DFT results

When germanium substituting for yttrium (Ge_Y) in Y3Al5O12 garnet is calculated with DD-RSH-CAM, the Ge–O nearest-neighbour bond length for charge +1 is 1.92 angstrom, the Ge off-site displacement, q = +1 is 0.64 angstrom, the Ge–O nearest-neighbour bond length for charge -1 is 2.32 angstrom and the Ge off-site displacement, q = -1 is 0.02 angstrom.